Simulation summary

| Crystal | Space group | Functional | Result |
|---|---|---|---|
| AlBNAs | P6̄m2, No. 187 | PET-OMat-S+D3(BJ) (machine-learned potential) | enthalpy of formation -0.15 eV per atom |
| lanthanum titanium aluminum oxide (La₃TiAl₂O₉) | P4/mmm, No. 123 | DFT (PBE) | magnetization M 0.05 μB per atom |